Task: estimate the HISS result for Ti2Nb2Ru (space group R-3m).
Answer: lowest optical phonon frequency at Γ (imaginary shown as negative) 153.9 1/cm

Q: What does PET-OMat-S (machine-learned potential) give for CrGeN2 (space group P63/mmc)?
A: The lowest optical phonon frequency at Γ (imaginary shown as negative) is 71.31 1/cm.

Task: estimate the MACE-MPA-0 (machine-learned potential) result for Mg2Ni4AsP3 (space group Amm2).
Answer: lowest optical phonon frequency at Γ (imaginary shown as negative) 36.20 1/cm

Task: estimate the hybrid DFT (HSE06) result for Ni2CuSn (space group I4/mmm) (-2% biaxial strain in the (001) plane) (remark: doubtful: it relaxed to a cell whose proportions differ from the given one's by over 8%).
Answer: lowest optical phonon frequency at Γ (imaginary shown as negative) 150.0 1/cm

Task: estimate the DFT (PBEsol) result for Ta2CAs (space group R3m).
Answer: lowest optical phonon frequency at Γ (imaginary shown as negative) 129.3 1/cm, phonon-limited basal-plane resistivity at 300 K 21.40 μΩ cm, c-axis ρ_e-ph at 300 K 17.36 μΩ cm, EPC constant λ 0.627 and 300 K electron mean free path 5.752 nm

Task: estimate the CHGNet 0.3.0 (machine-learned potential) result for Ti4Co7Ni (space group P2/m).
Answer: lowest optical phonon frequency at Γ (imaginary shown as negative) -101.1 1/cm

Task: estimate the HSE12+SOC result for LuTaS4 (space group C2/c) (+0.5% uniaxial strain along [001]).
Answer: lowest optical phonon frequency at Γ (imaginary shown as negative) 70.48 1/cm

Task: estimate the DFT (PBEsol) result for CaTiN2 (space group R-3m).
Answer: lowest optical phonon frequency at Γ (imaginary shown as negative) -68.60 1/cm

Q: What does DFT (r2SCAN) give for Ta2Ru (space group I4/mmm)?
A: The lowest optical phonon frequency at Γ (imaginary shown as negative) is 147.2 1/cm, the phonon-limited basal-plane resistivity at 300 K is 39.74 μΩ cm, the c-axis ρ_e-ph at 300 K is 60.50 μΩ cm, the EPC constant λ is 1.653 and the 300 K electron mean free path is 3.480 nm.

Q: What does DFT (r2SCAN) give for Sn5GeSi3C3 (space group Cm) (+2% biaxial strain in the (010) plane)?
A: The lowest optical phonon frequency at Γ (imaginary shown as negative) is 75.44 1/cm.

Task: estimate the MACE-MPA-0 (machine-learned potential) result for ilmenite TiFeO3.
Answer: lowest optical phonon frequency at Γ (imaginary shown as negative) 128.1 1/cm

Q: What does DFT (r2SCAN) give for V4Ni (space group C2/m) (+3% biaxial strain in the (001) plane)?
A: The lowest optical phonon frequency at Γ (imaginary shown as negative) is 119.0 1/cm.

Task: estimate the PET-MAD-S 1.6 (machine-learned potential) result for Li2ZnGeTe2Se2 (space group P1).
Answer: lowest optical phonon frequency at Γ (imaginary shown as negative) 52.18 1/cm

Task: estimate the DFT (PBEsol) result for In4NAs2Sb (space group R3m).
Answer: lowest optical phonon frequency at Γ (imaginary shown as negative) 28.04 1/cm

Task: estimate the DFT (PBEsol) result for GaAl2BSb4 (space group Amm2).
Answer: lowest optical phonon frequency at Γ (imaginary shown as negative) 34.35 1/cm, average lattice thermal conductivity at 300 K 20.04 W/m·K and isotopically pure lattice thermal conductivity κ_pure at 300 K, averaged over x, y and z 20.49 W/m·K

Task: estimate the DFT (PBEsol) result for W5Al (space group P4/mmm) (on the lattice of Cr5Al).
Answer: lowest optical phonon frequency at Γ (imaginary shown as negative) 107.3 1/cm

Task: estimate the DFT (r2SCAN) result for ScV3O6 (space group R3).
Answer: lowest optical phonon frequency at Γ (imaginary shown as negative) -513.9 1/cm

Task: estimate the DFT (PBEsol) result for B4N2PAs (space group R3m) (+2.4% uniaxial strain along [11-20], other dimensions held).
Answer: lowest optical phonon frequency at Γ (imaginary shown as negative) 151.3 1/cm

Task: estimate the DFT (PBEsol) result for Be2Zn3CdSe2Te4 (space group C2) (+2% uniaxial strain along [100], other dimensions held).
Answer: lowest optical phonon frequency at Γ (imaginary shown as negative) 45.45 1/cm

Q: What does DFT (LDA) give for Ca2PtPd (space group Fm-3m)?
A: The lowest optical phonon frequency at Γ (imaginary shown as negative) is 73.62 1/cm.

Q: What does DFT (PBEsol) give for NaBaHgAs (space group F-43m)?
A: The lowest optical phonon frequency at Γ (imaginary shown as negative) is 60.58 1/cm and the birefringence (n_e − n_o) is 0.000.

Task: estimate the MACE-MPA-0 (machine-learned potential) result for ZrNbMoIr (space group F-43m).
Answer: lowest optical phonon frequency at Γ (imaginary shown as negative) 142.3 1/cm

Q: What does MACE-MPA-0 (machine-learned potential) give for Sc2InGaO6 (space group P-3m1) (-3% uniaxial strain along [0001])?
A: The lowest optical phonon frequency at Γ (imaginary shown as negative) is 29.09 1/cm.

Task: estimate the DFT (r2SCAN) result for Cs2SeI4 (space group I4/mmm) (-3% biaxial strain in the (001) plane).
Answer: lowest optical phonon frequency at Γ (imaginary shown as negative) 12.39 1/cm, average high-frequency dielectric constant 3.808 and long-wavelength index of refraction (isotropic average) 1.952

Q: What does DFT (r2SCAN) give for CsRb2NbSe3Te (space group Cm) (+1% uniaxial strain along [010])?
A: The lowest optical phonon frequency at Γ (imaginary shown as negative) is 29.40 1/cm.

Q: What does DFT (r2SCAN) give for V3Re (space group P4/mmm)?
A: The lowest optical phonon frequency at Γ (imaginary shown as negative) is 153.4 1/cm.

Q: What does DFT (PBEsol) give for C16 Zr2Ni (space group I4/mcm) (+0.75% uniaxial strain along [110])?
A: The lowest optical phonon frequency at Γ (imaginary shown as negative) is 124.8 1/cm.

Q: What does BEEF-vdW give for barium silicide (space group P6/mmm) (-0.5% uniaxial strain along [11-20])?
A: The lowest optical phonon frequency at Γ (imaginary shown as negative) is -67.54 1/cm.

Task: estimate the PET-OMat-S (machine-learned potential) result for ordered HgSe0.5Te0.5 (space group R3m) (+1.5% biaxial strain in the (11-20) plane).
Answer: lowest optical phonon frequency at Γ (imaginary shown as negative) 19.83 1/cm

Q: What does MACE-MPA-0 (machine-learned potential) give for TiPtCuAl (space group F-43m)?
A: The lowest optical phonon frequency at Γ (imaginary shown as negative) is 88.20 1/cm.

Q: What does DFT (r2SCAN) give for CV2 (space group P-3m1) (+3% uniaxial strain along [0001], other dimensions held)?
A: The lowest optical phonon frequency at Γ (imaginary shown as negative) is 209.6 1/cm.

Q: What does MACE-MPA-0 (machine-learned potential) give for In2Al4P3As3 (space group P3m1)?
A: The lowest optical phonon frequency at Γ (imaginary shown as negative) is 33.76 1/cm.